Simulation summary

PtCuAl in F-43m, (110) surface, 6.1 Å film | vdW-DF3-opt1 | work function: 4.77 eV
CaMgIn in P4/nmm, #129, (100) surface, 17.8 Å film | DFT-LDA | work function: 3.45 eV
Hf5CuZn4 in P4/mmm, (101) surface, 9.5 Å film | r2SCAN+SOC | work function: 4.06 eV
Y₄Ge₂N in I4/mmm, #139, (001) surface, 15.1 Å film | TM | work function: 2.81 eV
CaZn3Al in I4mm, (100) surface, 10.4 Å film | HSEsol | work function: 3.85 eV
Mg₂HfZn₃, (101)-oriented film, about 12 Å thick ({310} on the underlying cubic axes), with Li for the outermost Mg | HSE12+SOC | work function: 3.65 eV
Hf₄ZrC₂N₃ in C2/m, #12, (100) surface, 18.6 Å film | HSE06 hybrid DFT | work function: 3.78 eV
MoRh₂Zn in P4/mmm, #123, (110) surface, 7.9 Å film | HSEsol | work function: 4.76 eV
Co₂MoSi₃ in R3m, #160, (112̄0) surface, 9.5 Å film | DFT (PBEsol) | work function: 4.72 eV
TiMnIrGe in F-43m, (110) surface, 6.3 Å film | HSE06 hybrid DFT (remark: doubtful) | work function: 4.62 eV
LaPSe in Pnma, #62, (010) surface, 11.6 Å film | r2SCAN+rVV10 | work function: 4.27 eV
NbAu₂ in Cmcm, #63, (001) surface, 4.8 Å film | HSE06 hybrid DFT | work function: 4.67 eV
Pd₈AgTe₂ in C2/m, #12, (110) surface, 7.8 Å film | r2SCAN-L | work function: 4.51 eV
KZrTe2, (11-20) film, about 8 Å thick (on the ordered crystal's own axes), with Cs for the outermost K | HSE06 hybrid DFT | work function: 2.94 eV
CeAl2Ge2 in P-3m1, (11-20) surface, 8.5 Å film | DFT (PBEsol) | work function: 3.81 eV
OsOF₃ in Cmcm, #63, nanosheet, 1 layer | rVV10 | work function: 7.89 eV
CoPd in P3̄m1, #164, (101̄0) surface, 6.8 Å film | r2SCAN meta-GGA | work function: 4.84 eV
Zr₆PtPd in I4/mmm, #139, (100) surface, 9.3 Å film | DFT (PBEsol) | work function: 3.84 eV
Ag₄Cu in P4/nmm, #129, (100) surface, 4.3 Å film | DFT (PBEsol) (remark: doubtful: the cell's symmetry or starting geometry may have kept it from a lower structure) | work function: 4.39 eV
SrPd₂Si₂, (100)-oriented film, about 8 Å thick | DFT (PBEsol) | work function: 3.85 eV
Y₂IrIn in P4/mmm, #123, (110) surface, 4.9 Å film | r2SCAN+SOC | work function: 3.34 eV
Ba3RhC3N3 in P63/m, (0001) surface, 8.6 Å film | r2SCAN meta-GGA | work function: 1.93 eV
BaSr₂Ca₃ in P4/mmm, #123, (110) surface, 6.5 Å film | r2SCAN+SOC (remark: doubtful: the cells may differ in a second way, such as a distortion that only some of them made, so their differences needn't come from the stated change) | work function: 2.50 eV
Ca₅RhPd₄ in P4/mmm, #123, (110) surface, 5.0 Å film | HSE06 hybrid DFT (remark: doubtful) | work function: 2.73 eV